In2GaAsP2 (space group P4mm); r2SCAN meta-GGA (remark: doubtful: it includes the strain energy of another functional's geometry); E_mix (ref. In3AsP2 and Ga3AsP2, both P4mm): 46.58 meV atom⁻¹